Crystal; Symmetry; Theory; Conduction-band effective mass [mₑ]
Ba2LaCo2TaO8; P2/m; r2SCAN+U; 0.47
BaCu2Sb2Se6; P-1; r2SCAN+rVV10; 0.36
C13H12HgN8; P-1; r2SCAN+rVV10; 8.50
Ba2EuTaO6 (barium europium tantalum oxide); R-3; r²SCAN; 6.60
C6H7AuN4; P-1; r2SCAN+rVV10; 2.90
Cs2PtI2Cl4; I4/mmm; r2SCAN+rVV10; 0.07
BiCuNiS3 (bismuth copper nickel sulfide); P2_12_12_1; r²SCAN; 0.69
CsBa2UO5 (cesium barium uranium oxide); Immm; r2SCAN+U; 1.40
EuAsO2I; P21/m; r²SCAN; 0.87
KMnO4 (potassium manganese oxide); Pnma; r²SCAN; 7.60
LaZn3P3 (lanthanum zinc phosphide); P6_3/m; r²SCAN; 0.46
C16H14IN3O2; P1; r2SCAN+rVV10; 19.00
Nd3MoO7; P212121; r2SCAN+U; 6.90
Sn4SF6; Cmc2_1; r2SCAN+rVV10; 1.90
NaUI4Br2; C2; r2SCAN+U; 12.00
ZnIn2Te4 (zinc indium telluride); P-42m; r2SCAN+rVV10; 0.23